Simulation summary

1. BPSG oxide with atomic ratios B/Si = 3/14 and P/Si = 2/14 (simulation cell Si28B6P4O75), reaction B-O + CH3OH → B-OCH3 + H-O of one molecule with one B-O bond, at one 1.36 Å bond picked as typical, with the attacked B bonded to 3 O, and the leaving O to 1 B and 1 Si at an angle of 124° to the bond, at the transition state: r2SCAN+rVV10 (remark: the glass is a bond-switching model) q_Bader(attacked B) 2.43 e, partial charge (Bader) on the leaving O -1.50 e, net atomic charge of the molecule's O from Bader analysis -1.33 e, q_Bader(transferred H) 0.63 e
2. a-SiBCN containing 8 at.% H (Si28B24N54C8H10 cell), reaction B-N + CH3OH → B-OCH3 + H-N of one molecule with one B-N bond, at one 1.51 Å bond picked as typical, with the attacked B bonded to 2 N and 1 C, and the leaving N to 1 B and 2 Si at angles of 124° and 140° to the bond, with the molecule beside it, before it reacts: r2SCAN+rVV10 (remark: the glass is a bond-switching model) q_Bader(attacked B) 2.16 e, partial charge (Bader) on the leaving N -2.26 e, net atomic charge of the molecule's O from Bader analysis -1.20 e, q_Bader(transferred H) 0.61 e